When ordered CuGa0.5Al0.5Se0.5S1.5 (P1, triclinic) is calculated with DFT-HSE06, the calculated band gap Eg is 2.38 eV. When In31RhS32Te16 (P1, triclinic) is calculated with DFT-HSE06, the calculated band gap Eg is 1.38 eV. We ran DFT-r2SCAN on MgS8Sc6 (Fm-3m, cubic) and found that its calculated band gap Eg is 0.00 eV. We ran DFT-HSE06 on BiO22RuSr4V6 (P1, triclinic) and found that its calculated band gap Eg is 1.99 eV.